Computed values

formula & space group & case & functional & remark & result \\
\hline
monoclinic Pt1 S6 Ti1 V1 & Cm & - & rev-vdW-DF2 & - & highest spin magnetic moment among all atomic sites 0.930 Bohr magnetons \\
tetragonal Al5 Cu1 Ti4 & P4/mmm & - & PBEsol & - & density of electronic states g(E) within roughly 0.2 eV on either side of the Fermi level 0.741 states/eV per atom \\
rhombohedral Ga2 N7 Sc3 Y2 & R3m & (0001)-plane biaxial strain: -1.2% & EV93 & - & effective mass of electrons 0.37 mₑ \\
tetragonal Ge1 Pu3 & P4mm & - & r2SCAN & - & heat of formation -0.59 eV/atom \\
trigonal C8 Nb3 Si5 & P3m1 & - & SevenNet-l3i5 (machine-learned potential) & - & volume 11.9 A^3/atom \\
Ti2C & P-3m1 & - & PBEsol & - & volume 12.9 A^3/atom \\
orthorhombic Fe1 Mn1 Ni5 Pt1 & Amm2 & - & r2SCAN & - & longitudinal wave velocity of the polycrystalline aggregate 5.617 km/s; polycrystalline shear wave velocity 3.063 km/s; Debye temperature ΘD from the average sound velocity 447.5 K \\
triclinic C9H6FNO3S & P-1 & - & r2SCAN+D3(BJ)-ATM & - & effective mass of electrons 3.34 mₑ \\
TaPt6Ga & P4/mmm & - & HSE06 & - & second-order elastic constant C33 350.0 GPa; second-order elastic constant C44 117.1 GPa; VRH Poisson's ratio 0.324; longitudinal wave velocity of the polycrystalline aggregate 4.492 km/s; polycrystalline shear wave velocity 2.290 km/s; Debye temperature ΘD from the average sound velocity 308.2 K \\
triclinic F5 O2 Pd1 & P1 & uniaxial [001] strain of +1.2% & r2SCAN+D3(BJ) & - & maximum distance from F to its first-shell neighbors 2.116 Å; average strain perpendicular to the loading direction -0.461 % \\
LiHfPd2 & Fm-3m & on the lattice of MgHfPd2 & r2SCAN & - & bulk modulus B 95 GPa \\
trigonal Mn1 O6 Pb1 W1 & P312 & +−+− spin arrangement & HSE06 & doubtful: the k-mesh, or the interpolation on it, may be too coarse & energy difference ΔE with respect to the FM-initialised solution -1.931 meV per Mn atom \\